Computed values

| formula | symmetry | theory | remark | magnetic moment per atom [μ_B/atom] |
|---|---|---|---|---|
| TiHg | P4/mmm | WC | doubtful | 0.4 |